r²SCAN+rVV10 with PBEsol's Born charges and ε∞ predicts that Ruddlesden-Popper-type Sr₂TiO₄ ((001) epilayer, in-plane strain +2%, space group I4/mmm, Ruddlesden-Popper prototype axes a ≤ b, monodomain, strain clamped, T = 0 K) (remark: this method missed its lab check; functionals disagree on whether it's polar) has a ΔD/(ε_0 ΔE) normal to the film between E = ±1 MV/cm of 17.2, an electric-field-induced polarisation normal to the film plane at 1 MV/cm of 1.44 μC/cm2 and a capacitive energy density at 1 MV/cm (E ⊥ film plane) of 0.72 J/cm³.